{"compound": "solid-phase Cr(acac)3 (acac = acetylacetonate)", "system": "molecular crystal in the P21/c structure, primitive cell of 4 formula units", "method": "r2SCAN-D4//rev-vdW-DF2", "remark": "the same calculation in rev-vdW-DF2 missed its lab check on differences between like compounds; melting and decomposition are ignored; this method overstates metal-organics' vapor pressures, on average over tenfold", "log₁₀[p_vap(100 °C)/Pa]": 1.3, "log₁₀[p_vap(150 °C)/Pa]": 3.4, "log₁₀[p_vap(200 °C)/Pa]": 5.1}
{"compound": "solid Fe(C7H5Cl2)(C5H5) (C7H5Cl2 has SMILES ClC(Cl)=C[c-]1cccc1)", "system": "molecular crystal, space group P21/c, 4 formula units per primitive cell", "method": "PBE0-D4//rev-vdW-DF2", "remark": "the same calculation in rev-vdW-DF2 missed its lab check on differences between like compounds; melting and decomposition are ignored; this method overstates metal-organics' vapor pressures, on average over tenfold", "log₁₀[p_vap(25 °C)/Pa]": 0.7, "log₁₀[p_vap(50 °C)/Pa]": 2.0, "log₁₀[p_vap(100 °C)/Pa]": 3.9, "log₁₀[p_vap(150 °C)/Pa]": 5.4, "temperature giving 1 Torr saturation vapor pressure over the solid [K]": 327}
{"compound": "solid Cu(C7H11N2)(C6H12) (C7H11N2 has SMILES CC([NH-])=CC1=NCCC1, C6H12 has SMILES C=CC(C)(C)C)", "system": "molecular solid, space group P212121, 4 formula units in the primitive cell", "method": "r2SCAN+rVV10//rev-vdW-DF2", "remark": "the same calculation in rev-vdW-DF2 missed its lab check on differences between like compounds; melting and decomposition are ignored", "log₁₀[p_vap(25 °C)/Pa]": -3.0, "log₁₀[p_vap(75 °C)/Pa]": -0.2, "log₁₀[p_vap(125 °C)/Pa]": 2.0, "log₁₀[p_vap(175 °C)/Pa]": 3.6, "temperature giving 1 Torr saturation vapor pressure over the solid [K]": 403}
{"compound": "solid Ga(hfac)(Me)2", "system": "molecular crystal, space group I41/a, 8 formula units per primitive cell, hypothetical packing copied from the In analogue, an ordered model of a disordered crystal", "method": "rev-vdW-DF2", "remark": "this method missed its lab check on differences between like compounds; melting and decomposition are ignored; this method overstates metal-organics' vapor pressures, on average over tenfold; this functional's sublimation energies depend on the pseudopotentials", "log₁₀[p_vap(-75 °C)/Pa]": -0.8, "log₁₀[p_vap(-25 °C)/Pa]": 2.7, "log₁₀[p_vap(25 °C)/Pa]": 5.1, "temperature giving 1 Torr saturation vapor pressure over the solid [K]": 238}
{"compound": "solid Ni(C10H20N3S2)2 (C10H20N3S2 has SMILES CCN(CC)C(=S)N=C([S-])N(CC)CC)", "system": "molecular crystal in the P-1 structure, primitive cell of 2 formula units", "method": "r2SCAN+rVV10//rev-vdW-DF2", "remark": "the same calculation in rev-vdW-DF2 missed its lab check on differences between like compounds; melting and decomposition are ignored; a very soft mode may overstate the entropy and pressure", "log₁₀[p_vap(275 °C)/Pa]": 0.1}
{"compound": "solid Ga2(C7H17N2O)2(Me)4 (C7H17N2O has SMILES CN(C)CC([O-])CN(C)C)", "system": "molecular crystal, P-1 symmetry, 1 formula unit per primitive cell, putative structure isotypic with the In analogue, ordered stand-in for a disordered structure", "method": "rev-vdW-DF2", "remark": "this method missed its lab check on differences between like compounds; melting and decomposition are ignored; this method overstates metal-organics' vapor pressures, on average over tenfold; this functional's sublimation energies depend on the pseudopotentials", "log₁₀[p_vap(25 °C)/Pa]": -2.3, "log₁₀[p_vap(75 °C)/Pa]": 0.5, "log₁₀[p_vap(125 °C)/Pa]": 2.5, "log₁₀[p_vap(175 °C)/Pa]": 4.1, "temperature giving 1 Torr saturation vapor pressure over the solid [K]": 387}
{"compound": "solid In2(C4H7O3)2(Me)4 (C4H7O3 has SMILES COC(=O)C(C)[O-])", "system": "molecular crystal, space group P1, 1 formula unit per primitive cell", "method": "PBE0-D4//rev-vdW-DF2", "remark": "the same calculation in rev-vdW-DF2 missed its lab check on differences between like compounds; melting and decomposition are ignored; this method overstates metal-organics' vapor pressures, on average over tenfold; a very soft mode may overstate the entropy and pressure", "log₁₀[p_vap(25 °C)/Pa]": 1.9, "log₁₀[p_vap(75 °C)/Pa]": 4.5, "log₁₀[p_vap(125 °C)/Pa]": 6.4, "temperature giving 1 Torr saturation vapor pressure over the solid [K]": 302}
{"compound": "solid V2(OiPr)8", "system": "molecular crystal, space group P-1, Z = 1 in the primitive cell", "method": "PBE0-D4//rev-vdW-DF2", "remark": "the same calculation in rev-vdW-DF2 missed its lab check on differences between like compounds; melting and decomposition are ignored; this method overstates metal-organics' vapor pressures, on average over tenfold", "log₁₀[p_vap(0 °C)/Pa]": 1.4, "log₁₀[p_vap(25 °C)/Pa]": 3.0, "log₁₀[p_vap(50 °C)/Pa]": 4.4, "log₁₀[p_vap(100 °C)/Pa]": 6.6, "temperature giving 1 Torr saturation vapor pressure over the solid [K]": 284}
{"compound": "solid Mg(C2H12B2N)2(thf) (C2H12B2N has SMILES [BH3-][N+]([BH3-])(C)C)", "system": "molecular crystal, C1c1, 2 formula units per primitive cell", "method": "r2SCAN+rVV10//rev-vdW-DF2", "remark": "the same calculation in rev-vdW-DF2 missed its lab check on differences between like compounds; melting and decomposition are ignored", "log₁₀[p_vap(25 °C)/Pa]": -3.0, "log₁₀[p_vap(100 °C)/Pa]": 0.9, "log₁₀[p_vap(150 °C)/Pa]": 2.8, "log₁₀[p_vap(200 °C)/Pa]": 4.3, "temperature giving 1 Torr saturation vapor pressure over the solid [K]": 403}
{"compound": "solid C4H10BCl3O (SMILES CC[O+](CC)[B-](Cl)(Cl)Cl)", "system": "molecular crystal, space group Pbcn, 8 formula units per primitive cell", "method": "PBE0-D4//rev-vdW-DF2", "remark": "the same calculation in rev-vdW-DF2 missed its lab check on differences between like compounds; melting and decomposition are ignored", "log₁₀[p_vap(25 °C)/Pa]": 0.8, "log₁₀[p_vap(50 °C)/Pa]": 1.9, "log₁₀[p_vap(100 °C)/Pa]": 3.7, "log₁₀[p_vap(150 °C)/Pa]": 5.0, "temperature giving 1 Torr saturation vapor pressure over the solid [K]": 328}
{"compound": "solid Mn(C2H12B2N)2 (C2H12B2N has SMILES [BH3-][N+]([BH3-])(C)C)", "system": "molecular crystal in the I-42d structure, primitive cell of 4 formula units", "method": "r2SCAN-D4//rev-vdW-DF2", "remark": "the same calculation in rev-vdW-DF2 missed its lab check on differences between like compounds; melting and decomposition are ignored; this method overstates metal-organics' vapor pressures, on average over tenfold", "log₁₀[p_vap(25 °C)/Pa]": 0.7, "log₁₀[p_vap(50 °C)/Pa]": 1.8, "log₁₀[p_vap(100 °C)/Pa]": 3.6, "log₁₀[p_vap(150 °C)/Pa]": 5.0, "temperature giving 1 Torr saturation vapor pressure over the solid [K]": 331}
{"compound": "solid Mo(C5H8N2)(CO)5 (C5H8N2 has SMILES Cn1[c-][n+](C)cc1)", "system": "molecular crystal, space group Cc, 4 formula units per primitive cell, hypothetical packing copied from the Cr analogue", "method": "rev-vdW-DF2", "remark": "this method missed its lab check on differences between like compounds; melting and decomposition are ignored; this method overstates metal-organics' vapor pressures, on average over tenfold; this functional's sublimation energies depend on the pseudopotentials", "log₁₀[p_vap(25 °C)/Pa]": -0.7, "log₁₀[p_vap(75 °C)/Pa]": 1.9, "log₁₀[p_vap(125 °C)/Pa]": 3.9, "temperature giving 1 Torr saturation vapor pressure over the solid [K]": 353}